First-principles data

orthorhombic HfNi<sub>5</sub>P<sub>2</sub> (Immm) by DFT-r2SCAN => G-modulus 85.0 GPa, E 225 GPa, lateral contraction ratio ν 0.32, density 9.21 g/cc, inverse volume compressibility 210 GPa, universal elastic anisotropy index 0.41